DFT results

We ran r²SCAN on orthorhombic intermetallic ZrCrAl (space group Amm2) and found that its nearest-neighbour spacing d(Cr–Cr) is 2.53 Å, its closest Cr–Al contact distance is 2.57 Å and its closest Zr–Cr contact distance is 3.01 Å.